compound & space group & method & shear modulus [GPa] & Young's modulus [GPa] \\
\hline
tetragonal Nb4HfSb4 & I4/m & r2SCAN meta-GGA & 57 & 145 \\